Compound	Space group	System	Method	Remark	Result
alpha-Ca2SiO4	#164	-	SevenNet-0 (machine-learned potential)	-	E − E(Pnma) 136.3 meV per atom
trigonal InB2N2Sb	#156	at a pressure of 1.5 GPa	LDA	-	electronic DOS in a window of about ±0.2 eV centered on the Fermi energy 0.126 states/eV per atom
LiBaP	P-62m	+2.4% biaxial strain in the (0001) plane	MACE-MPA-0 (machine-learned potential)	-	E_strain 5.374 meV per atom; mean in-plane stress (negative in compression) 1.331 GPa
rhombohedral ScCdInO4	#160	-	SevenNet-0 (machine-learned potential)	-	modulus of rigidity (Hill average) 34.02 GPa; Young's modulus E in the Hill approximation 94.13 GPa; elastic modulus C11 196.4 GPa; elastic modulus C12 129.3 GPa; elastic modulus C13 90.27 GPa; elastic modulus C33 202.8 GPa
tetragonal MoGeHf	#107	-	optB86b-vdW	-	electronic DOS in a window of about ±0.2 eV centered on the Fermi energy 0.429 states/eV per atom; ⟨v_F⟩ 3.117 10⁵ m/s
monoclinic SnZrSiO6	#3	-	SevenNet-l3i5 (machine-learned potential)	-	lowest ω_opt(Γ) (< 0 if imaginary) -74.61 cm-1
trigonal LaYO3	#156	at a pressure of 10 GPa	GGA-PBEsol	-	electron band mass 0.98 m_0
Hf2PbC	P63/mmc	-	GGA-PBE	-	V/N 18 A^3/atom
monoclinic PdNi7Ge7Si	#6	under biaxial strain of -1.6% in the (001) plane	GGA-PBE	-	V/N 14 A^3/atom
tetragonal CdCuF4	#123	-	GGA-PBE	not the ground state	calculated energy gap 1.7 eV
HfS2	-	2D sheet	r²SCAN	-	valence band maximum below the vacuum level 6.7 eV
cubic Cd2AgIn	#216	-	PET-OMat-S (machine-learned potential)	without LO-TO splitting	maximum zone-center phonon frequency (no LO-TO splitting) 96 cm-1
chalcopyrite ZnSnP2	I-42d	-1.5% uniaxial strain along [001]	PBE+D3(BJ)	-	E_strain 0.676 meV per atom; uniaxial tensile stress (negative in compression) -0.956 GPa
hexagonal K3Sb	-	-	GGA-PBEsol	-	lowest ω_opt(Γ) (< 0 if imaginary) 37.05 cm-1
rhombohedral Li4CaCdSi2	#166	-	PBE+rVV10L	-	V/N 17 A^3/atom
AgInFe2Te4	I-42m	+1.5% biaxial strain in the (001) plane, other dimensions held	GGA-PBEsol	-	electronic DOS in a window of about ±0.2 eV centered on the Fermi energy 0.906 states/eV per atom; maximum spin magnetic moment on a single atom 2.870 Bohr magnetons; E_strain 3.992 meV per atom; mean in-plane stress (negative in compression) 1.447 GPa